Simulation summary

| Compound | Symmetry | Case | Method | Remark | Result |
|---|---|---|---|---|---|
| anatase TiO₂:Lu,H (1 Lu replacing Ti, 1 interstitial H, 16-formula-unit cell) | - | min-energy config. found, stress = 0, SG Pm | DD-PBE0 on r²SCAN+rVV10 geometries | not checked against measurements; 4f levels left out | calculated energy band gap 3.62 eV |
| sapphire (alumina) | - | As on the O site (As_O), net magnetization 0 μB (q = +5), 1 μB (q = +4) | HISS | it has rearranged away from the named sites; an unsure charge correction; such values missed their lab check | vertical emission energy for radiative capture of an electron by the defect in charge state +5 5.37 eV; Franck-Condon photoionization energy for electron release from charge +4 8.04 eV; vertical emission energy for radiative hole capture at charge state +4 1.41 eV; vertical optical ionization energy, hole to the valence band, initial charge state +5 4.08 eV |
| a-SiO₂ (4.1 F/nm²) | - | O atom (bonded to O and Si of the surface) of adsorbed atomic O, 0.69 nm⁻² coverage | PBEsol ΔSCF on r²SCAN+rVV10 geometries | its lab check passed, but had no case like this; one small patch, and a learned potential made the glass; the surface is metastable, as it has a lower form; a bond of the surface opens; less sure, as electrons probably drifted into a level that the hole pulls down | O 1s BE (vs. E_vac of the adsorbate-free surface, one-point calibration to experiment) 539.69 eV; EB(O 1s) − EB(substrate O 1s) 0.91 eV |
| silicon nitride Si-N scission by HF₂⁻ with NH₄⁺ (aqueous, cluster model Si(OH)F₂-NHSiH₃) | - | associative route in 1 M pre-associated etchant with 3 extra explicit solvent waters | PBE0-D3(BJ)/SMD//B3LYP-D4 | this method missed its lab check; ωB97M-V's Si-N barriers are far below those from measured etch rates | Gibbs free energy barrier at 25 °C (largest rise from the reactants or any preceding minimum) 33.7 kJ/mol; log10 of the reaction rate per bond in 1/s from the Eyring equation at 25 °C with the preassociated etchant complex at 1 M 6.9 |
| an O vacancy near the interface of monoclinic HfO2(001) on amorphous SiO2 | - | 6.2 Å into the amorphous SiO2 from interface 1 | DFT-HSE06 | one site in one model; shallow levels aren't counted; includes a wider rearrangement of the stack | lowest-energy charge state with the Fermi level at the valence-band maximum of monoclinic HfO₂ 2 e |
| HfB₂ (hafnium diboride) | P6/mmm, no. 191 | Ti diffusion by exchange with a vacancy, Hf-site substitutional–vacancy pair, vacancy also on the Hf site | DFT-r2SCAN | not checked against measurements; activation energies built on it missed their lab check | migration barrier within the (001) plane 6.30 eV; upper bound on the migration barrier for three-dimensional diffusion 8.93 eV; maximum saddle-point energy of the dopant-moving jumps, with the lowest dopant–vacancy pair as zero 5.67 eV |
| NbC | Fm-3m | dissolved Au, rich limits set by the pure elements or spontaneous vacancies, ignoring other compounds | optB86b-vdW on r²SCAN geometries | not checked against measurements; this route is in doubt | equilibrium activation energy for diffusion by the interstitial mechanism, relative to its most stable site (Nb-rich limit) 8.21 eV; equilibrium activation energy for diffusion by the interstitial mechanism, relative to its most stable site (C-rich limit) 8.08 eV |
| exchange reaction Ta(CH₃O)₅(g) + SiH₂Cl₂(g) → Ta(CH₃O)₄Cl(g) + SiH₂ClOCH₃(g) | - | - | r²SCAN-D4//ωB97X-D3(BJ) | not checked against measurements | ΔHr(T = 298 K) -46.2 kJ/mol |
| amorphous In-Ga-Zn oxide (In:Ga:Zn = 1:2:1) | - | O atom (neighbours Ga at 1.84 Å (which has 4 O), Ga at 1.90 Å (5 O), In at 2.39 Å (5 O)), defect-free, quenched sample 6, 1 eV broadening, energy scale calibrated to ZnO's measured peak | r²SCAN with half a core hole | such values missed their lab check; a learned potential made the glass | oxygen K-edge XAS onset (0.25 Mb cross-section threshold) 531.65 eV; centre of gravity of the oxygen K-edge X-ray absorption spectrum over 528–548 eV 538.62 eV; location of the 1st of 2 maxima in the O K-edge absorption cross-section 535.6 eV; O K-edge XAS peak position (peak 2 of 2) 543.3 eV |
| OH⁻-induced splitting of the Zr–O bond in a water-solvated zirconium silicate cluster (ZrF₃-OSi(OH)₃) | - | 3 more waters included explicitly, 1 mol dm⁻³ etchant, proceeds by hydrolysis | ωB97M-V/C-PCM//B3LYP-D4 | this method missed its lab check; includes the metal's uptake of water; the metal may hold too few waters; forms with a further bridge, which can be much lower, were left out | G_rel of the reactant complex (RC) at 25 °C, with the infinitely separated reactants set to zero -181.7 kJ/mol; free energy change from the separate reactants to the Zr-O bond-breaking transition state at 25 °C -118.6 kJ/mol; relative Gibbs energy of the post-reaction complex (25 °C, separated reactants as zero) -157.3 kJ/mol |
| gaseous NiH(iPr-amd) | - | name: (N,N'-diisopropylacetamidinato)hydridonickel | PBE0-D3(BJ)//ωB97X-D3(BJ) | the singlet is spin-contaminated, so the true gap may differ much | singlet–triplet electronic energy gap (ES − ET) 0.28 eV |
| alpha-bismuth selenide | - | Sn on the Bi site (Sn_Bi) | r²SCAN+rVV10 | - | tin Bader net charge at a total defect charge of +1 1.33 e; tin Bader net charge at a total defect charge of -1 0.90 e |
| c-SrTiO₃:Y (Pm-3m) with Y_Sr on 6.25% of Sr sites, 1.0×10²¹ cm⁻³ | - | regularly spaced neutral dopants, constrained to the pristine r2SCAN cell, no SO coupling | DFT-r2SCAN | the same calculation in HSE06 missed its lab check; forms that distort the whole host were lower | calculated energy gap change of the dopant-free host with an equal number of excess electrons in a homogeneous neutralizing background 0.088 eV; electron optical effective mass (undoped host, same electron concentration, jellium background) 0.740 m_0; unscreened Drude plasma energy with the dopants replaced by jellium at the same free-electron density 1.40 eV |
| bond-breaking step CH₃CH₂I* → CH₂CH₂I* + H* on chlorine-precovered molybdenum (110), 8.9 Cl nm⁻² | - | cell cross-section 1.12 nm^2 | RPBE//rev-vdW-DF2 | not checked against measurements; the layer rearranges into a higher form than its reference, and a lower one may exist | ΔEr (each adsorbed species calculated separately) 2.22 eV |
| reaction HCl* → Cl* + H* on Si-terminated NbSi₂(101̄2) precovered with 13.7 F per nm² | - | cell cross-section 1.53 nm^2 | RPBE//rev-vdW-DF2 | the surface itself rearranges; the layer rearranges into a higher form than its reference, and a lower one may exist; may include a further rebuilding of the surface | Ea from the adsorbed reactant 0.64 eV; Ea,rev (from separately adsorbed products) 0.96 eV |
| clean GaAs(110) | - | N atom (bonded to 2 C and Zr; one of 2 alike) of intact adsorbed ZrCp(NMe2)3, 0.74 nm⁻² coverage | r²SCAN on r²SCAN+rVV10 geometries | - | atoms-in-molecules (AIM) charge on N in the ground state -1.27 e; Bader charge of N with the core hole (hole charge included) -1.21 e; extra electrons in the adsorbate's Bader volumes with the core hole relative to the ground state (overestimate of charge transfer) 0.21; difference between the highest and lowest initial-state N 1s shifts of like atoms 0.32 eV |